Computed values

Zr$_2$IrAl$_3$ (P6$_3$/mmc, No. 194) was studied in r2SCAN, where its shear modulus equals 97 GPa and its elastic modulus equals 240 GPa.
Within r²SCAN+rVV10, Ag3GeTe4 (I-42m) is found to have a D$_{calc}$ of 6.17 g cm⁻³, an E$_{hull}$ (compound itself excluded from the hull) of 26 meV/atom, an energy of cohesion of 2.99 eV atom⁻¹ and a DOS(E$_F$) of 0.59 per eV per atom.
AlZrTe (P4/nmm, No. 129) was studied in r²SCAN+rVV10, where its D$_{calc}$ equals 6.12 g cm⁻³, its E$_{hull}$ (compound itself excluded from the hull) equals 135 meV/atom, its energy of cohesion equals 4.78 eV atom⁻¹ and its DOS(E$_F$) equals 0.44 per eV per atom.
The (11$\bar{2}$0) surface of NdMo$_6$O$_2$S$_6$ (R$\bar{3}$, No. 148) was studied in r2SCAN, where its r2SCAN E$_{ads}$(H$_2$, molecular) equals -0.33 eV.
Within RPBE, the (0001) surface of WPd$_2$Ag (P6$_3$/mmc, No. 194) is found to have a ΔE_OH* (RPBE) of 0.63 eV.
In experiments on Re2O7 (P212121), the formation enthalpy is -297 kcal/mol (298 K). Within r2SCAN, Re$_2$O$_7$ (P$\bar{1}$, No. 2) is found to have a heat of formation of -1.60 eV atom⁻¹.
Within r²SCAN+rVV10, KPt$_2$ZnGa$_2$ (P4/nmm, No. 129) is found to have a mean atomic volume of 20.4 A^3/atom.
Within r2SCAN, the (13$\bar{2}$) surface of Cu$_6$Au$_3$Be$_2$Zn$_4$ (C2/m, No. 12) is found to have a CO adsorption energy (r2SCAN) of -0.90 eV.
Within r2SCAN, A15 W is found to have a heat of formation of 0.11 eV atom⁻¹.
Bi$_2$SeS$_2$ (R$\bar{3}$m, No. 166) was studied in HSE06+D3, where its mean atomic volume equals 28.0 A^3/atom.
Within r²SCAN+rVV10, the (01$\bar{1}$1) surface of Ca$_2$SnTe$_3$ (P$\bar{3}$m1, No. 164) is found to have a surface energy per unit area of 0.47 J/m2.
The (112) surface of Sr$_5$Ga$_2$Ge (I4/mcm, No. 140) was studied in RPBE, where its C adsorption energy (RPBE) equals 2.80 eV.
The (001) surface of Ag$_2$WS$_4$ (I$\bar{4}$2m, No. 121) (against: water) was studied in band alignment (HSE06, as a correction to r²SCAN+rVV10), where its band-edge margin for hydrogen production at pH 7 with the HSE06 hybrid functional equals -0.23 eV, its HSE06 driving force for water oxidation at pH 7 equals 0.96 eV and its limiting overpotential available for splitting neutral water on the most stable crystal face at the HSE06 level equals -0.23 eV.
Bi3In5O12 (I41cd) (no spin) was studied in r²SCANh, where its calculated energy gap equals 3.76 eV.
Within r2SCAN, Ba7Bi2V6O25 (P1) is found to have a shear modulus of 31 GPa and an elastic modulus of 81 GPa.
Ti$_3$Nb$_7$B$_{20}$ (Pmmm, No. 47) was studied in r2SCAN, where its heat of formation equals -0.88 eV atom⁻¹.
gamma-Fe$_2$SiO$_4$ was studied in r²SCAN+U (remark: the magnetic order is undecided), where its magnetic polarization J equals 0.00 T and its E(lowest non-FM order) − E(FM) equals -3 meV per magnetic atom.
Within r2SCAN, the (111) surface of TaMnCo$_2$ (Fm$\bar{3}$m, No. 225) is found to have a surface energy per unit area of 3.00 J/m2.
The (110) surface of Sc$_2$TiO$_5$ (Cmc2$_1$, No. 36) was studied in band alignment (HSE06, as a correction to r²SCAN), where its conduction-band discontinuity ΔE$_C$ with respect to GaAs (HSE06 hybrid functional) equals 1.53 eV, its HSE06 hole injection barrier from GaAs equals 2.11 eV and its minimum carrier injection barrier from GaAs at the lowest-energy surface in HSE06 equals 1.53 eV.
Interstitial H in CuBSe2 (P21/c) was studied in r²SCAN, against HSE06's band edges, where its defect donor level below the conduction band edge equals 1.07 eV, its distance of the deepest charge transition level from the closer band edge equals 0.39 eV, its defect acceptor level above the valence band edge equals 0.39 eV and its formation energy of interstitial H⁺ with the Fermi level at the valence band maximum equals 0.94 eV.
Within HSE06+D3, HgHSF (P2$_1$/m, No. 11) is found to have a heat of formation of -0.90 eV atom⁻¹.
Within r2SCAN, Gd15BiO24 (R3) (remark: the magnetic order is undecided) is found to have a magnetic moment of 0.17 μ_B/atom.
Within r2SCAN, the (010) surface of Fe$_2$Al$_2$Ge (C2/m, No. 12) is found to have an electron work function of 4.55 eV.
ScVGe (P4/nmm, No. 129) was studied in r2SCAN, where its D$_{calc}$ equals 5.48 g cm⁻³, its E$_{hull}$ (compound itself excluded from the hull) equals -7 meV/atom, its energy of cohesion equals 4.88 eV atom⁻¹ and its DOS(E$_F$) equals 0.48 per eV per atom.